Simulation summary

compound	space group	functional	result	lab value
Pb3O4	P42/mbc	hybrid DFT (HSE06)	theoretical bandgap energy 2.08 eV	band gap 2.1 eV (diffuse reflectance spectroscopy)
CSe2	P-3m1	optB88-vdW	cell volume per atom 17.3 Å³ per atom	-